{"formula": "sapphire (alumina)", "case": "zinc at the aluminum position neighboring nitrogen at the oxygen position (Zn(Al)–N(O)), charge -1, spin 1/2, about C1 symmetry, nucleus: Al with 5 O at 1.89 to 1.95 Å and 1 N at 1.94 Å, 1.94 Å from the atom with the most spin", "xc": "r2SCAN on HSE06 geometries", "remark": "the isotropic part lacks core polarization", "²⁷Al Fermi contact coupling A_iso [MHz]": -18.8, "²⁷Al anisotropic hyperfine constant b (A∥ = a + 2b) [MHz]": 0.92}
{"formula": "wurtzite aluminum nitride", "sg": "P63mc", "case": "carbon at the nitrogen position neighboring carbon at the nitrogen position (C(N)–C(N)), charge +3, spin 1/2, about Cs symmetry, nucleus: Al with 3 N at 1.85 Å and 1 C at 2.24 Å, 3.15 Å from the atom with the most spin, mean of 2 alike", "xc": "hybrid DFT (HSE06)", "remark": "the isotropic part lacks core polarization", "²⁷Al Fermi contact coupling A_iso [MHz]": 6.87, "²⁷Al anisotropic hyperfine constant b (A∥ = a + 2b) [MHz]": 2.77}